Calculated properties

## Al(C2H5)Cl2(ads) on NiAl(100) with Al termination
detailed balance with unit sticking on r2SCAN+rVV10//rev-vdW-DF2 results
remark: the same calculation in rev-vdW-DF2 missed its lab check on binding energies
log10 k_des(200 °C) in s⁻¹: -11.4
log10 k_des(300 °C) in s⁻¹: -6.4
log10 k_des(400 °C) in s⁻¹: -2.9

## AlI(N(CH3)2)2 adsorbed on the Al-terminated (110) surface of D0₂₃ ZrAl3
detailed balance with unit sticking on RPBE//rev-vdW-DF2 results
remark: the same calculation in rev-vdW-DF2 missed its lab check on binding energies; some starts fell apart, so it may be short-lived
log10 k_des(200 °C) in s⁻¹: 4.9
log10 k_des(300 °C) in s⁻¹: 7.6
log10 k_des(400 °C) in s⁻¹: 9.4